DFT results

zinc- and hafnium-codoped wurtzite AlN, with 16.7% and 16.7% of cation sites occupied, respectively, (0001) film at -1% biaxial strain, one quasi-random Al32Zn8Hf8N48 cell, uniform polarization reversal through the layered hexagonal structure by r2SCAN+rVV10 → volume per cation site (at the transition state) 20.51 Å³, c/a ratio (at the transition state) 1.471, computed band gap (at the transition state) 1.5 eV
zinc-blende-type ZnO alloyed with Ca at a cation fraction of 41.7%, stress-free, one quasi-random Zn28Ca20O48 cell by r2SCAN+rVV10 → volume per cation site 27.38 Å³